DFT results

[r²SCAN+D4] Bi5SbSeTe8, neutral Se-on-Te antisite (site 3 of 8) in a sheet, 30-atom cell, from the pure elements (remark: doubtful: it includes the strain energy of another functional's geometry): E_form = -0.37 eV
[PBEsol] SnSi5 [I-4m2], neutral F interstitial, 30-atom cell, Si-rich: E_form = -1.63 eV